First-principles data

Within r2SCAN+U, rhombohedral Gd6WO12 [R-3] is found to have a density of 8.18 g/cm3.